{"compound": "In-Zn-O in the amorphous phase (In:Zn at. ratio 2:1)", "system": "O atom (neighbours Zn at 1.88 Å (which has 4 O), Zn at 2.01 Å (5 O), In at 2.12 Å (6 O); 2.95 Å from the defect) at an O vacancy (charge +2; the missing O was bonded to 2 In and 1 Zn; nearest metals In at 2.1 Å, Zn at 2.4 Å, In at 3.0 Å, Zn at 3.0 Å and In at 3.2 Å)", "method": "r2SCAN with half a core hole", "remark": "such values missed their lab check; a learned potential made the glass; includes a lasting rearrangement of the glass", "O K-edge XAS onset shift vs. the same atom in the defect-free structure [eV]": -0.47, "shift of the intensity-weighted mean energy of the O K-edge absorption vs. the same atom with the defect absent [eV]": 0.00}
{"compound": "amorphous In-Ga-Zn-O (In:Ga:Zn = 2:1:3)", "system": "O atom (of a hydroxyl; neighbours In at 2.12 Å (which has 5 O), Zn at 2.24 Å (5 O), In at 2.28 Å (6 O); H at 1.009 Å; 1.01 Å from the defect) at interstitial H (charge +1; as a hydroxyl; nearest metals Zn at 2.5 Å, In at 2.7 Å, In at 2.7 Å, In at 2.7 Å and Zn at 2.9 Å)", "method": "r2SCAN with a full core hole", "remark": "such values missed their lab check; a learned potential made the glass; includes a lasting rearrangement of the glass", "O K-edge XAS onset shift vs. the same atom in the defect-free structure [eV]": 1.73, "shift of the intensity-weighted mean energy of the O K-edge absorption vs. the same atom with the defect absent [eV]": 1.24}